Simulation summary

When interstitial Pd in Zn4SeS3 (space group P-43m) (an ordered alloy) is calculated with r2SCAN, the distance between Pd and its nearest neighbor Zn in the +1 charge state is 2.58 Å and the distance between Pd and its nearest neighbor S in the 0 charge state is 2.47 Å.
When a palladium interstitial (Pd_i) in MgZn3Se4 (space group P-43m) (ordered alloy) is calculated with r2SCAN, the distance between Pd and its nearest neighbor Zn in the +1 charge state is 2.62 Å.